Crystal & Theory & Energy above hull (E$_{hull}$) [meV atom⁻¹] & Cohesive energy of the solid [eV/atom] & Mass per unit volume [g cm⁻³] & lab value \\
\hline
1T-TiS$_2$ & r2SCAN+rVV10 & 0.0 & 5.20 & 3.22 & cohesive energy 326.2 kcal/mol (CdI2 type), density 3.22 g/cm³ (293 K) \\